First-principles data

At the r²SCAN level, monoclinic Ni3Te4 (space group C2/m) shows a mean density of states in a window of roughly ±0.2 eV centred on EF of 0.564 states/eV per atom.